First-principles data

Sb–Xe pair (neutral atoms, isolated), most stable electronic state found within the spin-unrestricted approach by scalar-relativistic Hartree-Fock (remark: unlike r2SCAN's) => net number of unpaired spins (0.6 Å apart) 1, net number of unpaired spins (0.7 Å apart) 3